Calculated properties

tetragonal (P42/nmc) ZrO₂ co-doped with Al on 6.25% and Ge on 3.12% of the cation sites, with compensating vacancies on 1.56% of the O sites, stress-free, Zr₂₉Al₂GeO₆₃ SQS supercell, one configuration / r2SCAN+rVV10 / CN_eff(Al): 4.4 / average length of bonds to Al: 1.829 Å / CN_eff(Zr): 6.5 / average length of bonds to Zr: 2.143 Å / CN_eff(Ge): 4.0 / average length of bonds to Ge: 1.780 Å
(0001)-oriented β-Si₃N₄ with 6.0 NH₂ and 6.0 NH surface species per nm², band of the skeletal bend at C bonded to three C and Hf (mixed with the C-C stretch of CH3 bonded to C; skeletal bend at CH bonded to two C and Hf; the higher in wavenumber of 2 such; 4 modes per cell) at the reacting site after the step N-H* + Hf(MeCp)2Me(OMe) → N-Hf(MeCp)2(OMe)* + CH4, 1.5 nm² supercell / rev-vdW-DF2 (remark: such values missed their lab check in r2SCAN+rVV10; the product may have lower forms; less sure, as it couples to atoms that were held) / intensity-weighted centroid of the harmonic frequencies: 613 cm-1
uncovered (111) face of iridium, Ga atom (in C2H6Ga; bonded to 2 C, and to 3 Ir of the surface) of the adsorbed product of the step GaMe3 → GaMe2* + Me*, adsorption density 0.98 nm⁻² / RPBE ΔSCF on r2SCAN+rVV10 geometries (remark: not checked against measurements; the product may have lower forms) / core-level Ga 2p3/2 binding-energy shift (relative to Ga bonded to 3 C in gaseous GaMe3, after adding the adsorbate-free surface's work function): -1.75 eV
α-cristobalite SiO2(101) with 4.9 NH2 per nm², reaction aniline → NHPh* + H* (by N-H scission, opening one of the surface's Si-O bonds), 1.63 nm² cell / ωB97M-V//r2SCAN+rVV10 (remark: not checked against measurements; the slab has a lower form; the surface is metastable, as it has a lower form) / reaction energy before product desorption, relative to the separated reactants: 0.78 eV
monoclinic HfO2 in P21/c, interstitial F, net spin 2 μB at charge +1 and 1 μB at charge 0, in a metastable form at charge +1 / HSE06 + one-dimensional multiphonon theory (remark: the same atoms are lower as another defect; the host also self-traps holes; from an extrapolated curve; near or past the s-wave limit, so it only shows fast capture; such values missed their lab check badly, and real capture can be far faster) / direct multiphonon hole capture cross-section at 300 K, charge state 0: 1.3e-15 cm² / direct multiphonon hole capture cross-section at 150 K, charge state 0: 2.2e-16 cm² / direct multiphonon hole capture cross-section at 450 K, charge state 0: 2.9e-15 cm² / Cp (300 K, direct multiphonon capture, defect charge q = 0 before capture): 8.4e-09 cm³/s / local Arrhenius activation energy of the cross-section for capturing a hole at charge 0, near 300 K: 0.06 eV
amorphous 2:2:1 indium-gallium-zinc oxide, In atom (with a share of the trapped electrons; neighbours O at 2.10, 2.15, 2.21 and 2.53 Å; nearest metal In at 2.83 Å; 4.74 Å from the defect) at interstitial H (charge -1; as a hydroxyl; nearest metals Ga at 2.4 Å, In at 2.6 Å, In at 2.7 Å, In at 3.2 Å and In at 3.2 Å) / LAK ΔSCF on r2SCAN geometries (remark: not checked against measurements; a learned potential made the glass; metals trap two of the electrons, and in HSE06 such forms are almost never as stable as charge +1; includes a lasting rearrangement of the glass; without the cell's charged background, about 0.2 eV higher per unit of positive charge) / In 3d core-level binding energy shift relative to the In average in the defect-free film: -0.57 eV
amorphous In-Ga oxide (In:Ga = 3:1), Ga atom (bonded to 4 O; 3.69 Å from the defect) at interstitial H (charge -1; as a hydroxyl; nearest metals In at 2.7 Å, In at 2.7 Å, In at 2.7 Å, Ga at 2.8 Å and In at 3.2 Å) / r²SCAN (remark: not checked against measurements; a learned potential made the glass; metals trap two of the electrons, and in HSE06 such forms are almost never as stable as charge +1; includes a lasting rearrangement of the glass; without the cell's charged background, about 0.2 eV higher per unit of positive charge; with the core hole its sign may differ) / ΔEB(Ga 1s, initial state) with respect to the pristine-film Ga average: -0.18 eV / defect-induced initial-state shift in the Ga 1s binding energy of the same atom: 0.04 eV
bare NiAl(110) surface, Cl atom (in C2H6ClSi; bonded to Si, and to Al of the surface) of reacted SiMe2Cl2 (split into C2H6ClSi (on Al and Ni) and Cl (on Al and Ni)), adsorption density 1.08 nm⁻² / PBEsol ΔSCF on r2SCAN+rVV10 geometries (remark: not checked against measurements; other products may be lower) / core-level Cl 2p3/2 binding-energy shift (relative to Cl bonded to Si in gaseous SiMe2Cl2, after adding the adsorbate-free surface's work function): -1.84 eV
amorphous RuO₂ film on Ru(0001) bearing 3.8 OH/nm² (model of the native oxide on Ru), reaction Ru(EtCp)2 → C14H17Ru* + H* (by C-H scission; Ru(EtCp)2 = bis(ethylcyclopentadienyl)ruthenium) at a full inhibitor layer of (dimethylamino)trimethylsilane (bound by SiMe3(NMe2) + H* → SiC3H9* + C2H7N; 2.5 per nm²), 1.57 nm² surface unit cell / optB88-vdW//r2SCAN+rVV10 (remark: not checked against measurements; a product has no bond to the surface, and might desorb; its electronic state is in doubt; one patch of a glass that a learned potential made) / reaction energy before product desorption, relative to the separated reactants: 1.26 eV
protolytic cleavage of a ligand from TaF₅ by CH₃CH(CH₃)OH yielding Ta(CH₃CH(CH₃)O)F₄ and HF in the gas phase / r2SCAN-D4//ωB97X-D3(BJ) (remark: the same calculation in ωB97M-V missed its lab check on transition metals' reaction enthalpies) / enthalpy of reaction at 298 K: 6.0 kJ/mol
uncovered (0001) face of ruthenium, band of the C-C stretch of CH3 bonded to C (mixed with the skeletal bend at Ru bonded to C and 9 Ru; one mode per cell) at the reacting site before the step Et* + H* → C2H6 (earlier: C2H6 dissociates at a bond to H), 1.0 nm² supercell / r2SCAN+rVV10 (remark: such values missed their lab check in r2SCAN+rVV10) / band position (harmonic approximation): 975 cm-1
gaseous SI, name: sulfur monoiodide / ωB97X-D3(BJ) / net atomic charge of sulfur in the Hirshfeld scheme: -0.08 e / net atomic charge of iodine in the Hirshfeld scheme: 0.08 e / Hirshfeld spin population on the S atom: 0.77 / Hirshfeld spin population on the I atom: 0.23
hexagonal LaPd₂Al₃ in P6/mmm, crystal structure from r2SCAN / r2SCAN+SOC / G/A (ballistic) across (0001): 0.457 ×10¹⁵ S/m² / G/A (ballistic) across (10-10): 0.641 ×10¹⁵ S/m² / G/A (ballistic) across (11-20): 0.655 ×10¹⁵ S/m² / G/A (ballistic) across (10-11): 0.614 ×10¹⁵ S/m²
H2O adsorbed on fluorinated anatase TiO2(001), with 4.7 terminal F per nm², coverage 0.78 per nm², intact / r2SCAN+rVV10 (remark: the real surface's reconstruction is left out) / deformation energy of the surface: 0.80 eV / ΔE_def of the adsorbate: 0.01 eV / adsorbate-surface interaction energy relative to the deformed fragments: -1.85 eV / nonlocal correlation contribution to the adsorption energy (dispersion): -0.18 eV / zero-point energy change upon adsorption (ΔZPE): 0.12 eV / highest harmonic wavenumber of the adsorbate: 3665 cm-1
tetragonal P42/nmc HfO₂ co-doped with Ta on 12.5% of cation sites and N on 6.25% of anion sites, stress-free, Hf₂₈Ta₄O₆₀N₄ SQS supercell, one configuration / GGA-PBEsol (remark: not checked against measurements; the tetragonal cell is distorted, and is tetragonal only on average) / short lattice constant of the pseudocubic cell: 5.051 Å / bpc (apc ≤ bpc ≤ cpc): 5.060 Å / longest pseudocubic lattice parameter: 5.196 Å
orthorhombic Ni₂Si in Pnma, free-standing (001) slab, 0.7 nm thick,, 12 atomic layers thick, terminated on each side by Ni 0.64 Å above the next Si plane before relaxation, current in the [100] direction at 300 K / PBEsol on rescaled r2SCAN geometries (remark: not checked against measurements) / Sharvin conductance per unit width: 6.21 G₀/nm / specific ballistic conductance Gb/A: 0.688 ×10¹⁵ S/m² / per-area ballistic conductance ratio (G/A)/(G/A)_bulk: 1.00 / conductivity normalised by its bulk value at the same constant τ: 0.959